First-principles data

Nb3Mo2Mn [Cmmm, #65]; r2SCAN; Nb 4d PDOS per atom integrated over occupied states: 4.2; normalized first moment of the occupied Nb 4d projected density of states about E_F: -2.19 eV; Mo 4d PDOS per atom integrated over occupied states: 5.3; normalized first moment of the occupied Mo 4d projected density of states about E_F: -2.10 eV; Mn 3d PDOS per atom integrated over occupied states: 5.7; normalized first moment of the occupied Mn 3d projected density of states about E_F: -2.34 eV
BaGe7N10 [Pc, #7]; r2SCAN; N 2p PDOS per atom integrated over occupied states: 4.4; VBM-referenced center of mass of the occupied N 2p partial DOS: -2.94 eV
Y2RhGa6 [P-3m1]; r2SCAN; Ga 4p PDOS per atom integrated over occupied states: 2.1; normalized first moment of the occupied Ga 4p projected density of states about E_F: -3.48 eV
C14H19N3O3 [P21, #4]; r2SCAN+rVV10; C 2p PDOS per atom integrated over occupied states: 2.7; VBM-referenced center of mass of the occupied C 2p partial DOS: -4.77 eV; H 1s PDOS per atom integrated over occupied states: 0.7; VBM-referenced center of mass of the occupied H 1s partial DOS: -5.62 eV; O 2p PDOS per atom integrated over occupied states: 4.7; VBM-referenced center of mass of the occupied O 2p partial DOS: -2.93 eV
Ba5In3 [P4/ncc, #130]; r2SCAN; Ba 5p PDOS per atom integrated over occupied states: 6.0; normalized first moment of the occupied Ba 5p projected density of states about E_F: -14.35 eV; In 5s PDOS per atom integrated over occupied states: 1.6; normalized first moment of the occupied In 5s projected density of states about E_F: -4.90 eV; In 5p PDOS per atom integrated over occupied states: 3.1; normalized first moment of the occupied In 5p projected density of states about E_F: -0.81 eV
Ta2AuZn [Cmm2]; r2SCAN; Ta 5d PDOS per atom integrated over occupied states: 4.2; normalized first moment of the occupied Ta 5d projected density of states about E_F: -2.07 eV; Au 5d PDOS per atom integrated over occupied states: 9.6; normalized first moment of the occupied Au 5d projected density of states about E_F: -5.22 eV; Zn 3d PDOS per atom integrated over occupied states: 9.9; normalized first moment of the occupied Zn 3d projected density of states about E_F: -7.55 eV
La3Ga4Ge4 [P2/m, #10]; r2SCAN; Ga 4p PDOS per atom integrated over occupied states: 2.0; normalized first moment of the occupied Ga 4p projected density of states about E_F: -3.43 eV; Ge 4s PDOS per atom integrated over occupied states: 1.3; normalized first moment of the occupied Ge 4s projected density of states about E_F: -8.88 eV; Ge 4p PDOS per atom integrated over occupied states: 2.8; normalized first moment of the occupied Ge 4p projected density of states about E_F: -2.94 eV
FeCoAs [P-62m, #189]; r2SCAN; As 4p PDOS per atom integrated over occupied states: 3.9; normalized first moment of the occupied As 4p projected density of states about E_F: -5.37 eV
La4CNF2 [P2/m, #10]; r2SCAN; N 2p PDOS per atom integrated over occupied states: 3.9; normalized first moment of the occupied N 2p projected density of states about E_F: -3.29 eV; F 2p PDOS per atom integrated over occupied states: 5.5; normalized first moment of the occupied F 2p projected density of states about E_F: -8.04 eV
ordered Hf0.5Ti0.5Si [Pmc21, #26]; r2SCAN; Hf 5d PDOS per atom integrated over occupied states: 3.4; normalized first moment of the occupied Hf 5d projected density of states about E_F: -2.81 eV; Ti 3d PDOS per atom integrated over occupied states: 3.0; normalized first moment of the occupied Ti 3d projected density of states about E_F: -1.91 eV; Si 3p PDOS per atom integrated over occupied states: 2.9; normalized first moment of the occupied Si 3p projected density of states about E_F: -4.07 eV
KBa2CoO4 [I4/mmm, #139]; r2SCAN+U; K 3p PDOS per atom integrated over occupied states: 5.9; VBM-referenced center of mass of the occupied K 3p partial DOS: -13.47 eV; Ba 5p PDOS per atom integrated over occupied states: 5.9; VBM-referenced center of mass of the occupied Ba 5p partial DOS: -11.59 eV; Co 3d PDOS per atom integrated over occupied states: 7.0; VBM-referenced center of mass of the occupied Co 3d partial DOS: -3.83 eV
GdRh2B2C [I4/mmm, #139]; r2SCAN; Gd 5d PDOS per atom integrated over occupied states: 1.7; normalized first moment of the occupied Gd 5d projected density of states about E_F: -3.22 eV; Gd 4f PDOS per atom integrated over occupied states: 7.1; normalized first moment of the occupied Gd 4f projected density of states about E_F: -4.96 eV; Rh 4d PDOS per atom integrated over occupied states: 8.2; normalized first moment of the occupied Rh 4d projected density of states about E_F: -2.64 eV
Rb6OSI2 [Fm-3m, #225]; r2SCAN+rVV10; Rb 4p PDOS per atom integrated over occupied states: 6.0; VBM-referenced center of mass of the occupied Rb 4p partial DOS: -11.58 eV; O 2p PDOS per atom integrated over occupied states: 5.5; VBM-referenced center of mass of the occupied O 2p partial DOS: -0.35 eV; S 3p PDOS per atom integrated over occupied states: 5.5; VBM-referenced center of mass of the occupied S 3p partial DOS: -0.81 eV
SrMnF6 [P-31c, #163]; r2SCAN+U; Mn 3d PDOS per atom integrated over occupied states: 4.6; VBM-referenced center of mass of the occupied Mn 3d partial DOS: -3.17 eV; F 2p PDOS per atom integrated over occupied states: 5.6; VBM-referenced center of mass of the occupied F 2p partial DOS: -1.66 eV
ScIn2Br5 [C2/c, #15]; r2SCAN+rVV10; Sc 3d PDOS per atom integrated over occupied states: 1.5; In 5s PDOS per atom integrated over occupied states: 1.8; VBM-referenced center of mass of the occupied In 5s partial DOS: -2.50 eV; In 5p PDOS per atom integrated over occupied states: 0.9; Br 4p PDOS per atom integrated over occupied states: 5.4; VBM-referenced center of mass of the occupied Br 4p partial DOS: -2.62 eV
C18H8F6N2 [P21/c]; r2SCAN+rVV10; F 2p PDOS per atom integrated over occupied states: 5.1; VBM-referenced center of mass of the occupied F 2p partial DOS: -5.74 eV